Calculated properties

When rhombohedral MoV₄(0001) surface (space group R3̄m) (4.3 Å film) is calculated with DFT (LDA) (remark: doubtful), the work function is 3.90 eV. When Ta substituting for Pt in PtCoO2 (space group R-3m) (1 in 7) is calculated with DFT-PBEsol, the density of states within about 0.4 eV of the Fermi level is 0.437 states/eV per atom. When tetragonal Sn₄Rh (space group P4/nbm) is calculated with DFT-HSE06, the density of states within about 0.2 eV of the Fermi level is 0.287 states/eV per atom. We ran DFT-HSE06 on monoclinic RhNiTa (space group C2) (remark: doubtful) and found that its density of states within about 0.4 eV of the Fermi level is 0.283 states/eV per atom.